First-principles data

When a Zn atom (bonded to 4 O at 1.89 to 2.10 Å) in low-density amorphous structure of InGaZnO$_4$ at 4.75 grams per cubic centimetre (quenched structure 5, no defects) is calculated with LAK on r2SCAN geometries (remark: such values missed their lab check; a learned potential made the glass), the nuclear quadrupole coupling constant C_Q of ⁶⁷Zn is -26.3 MHz.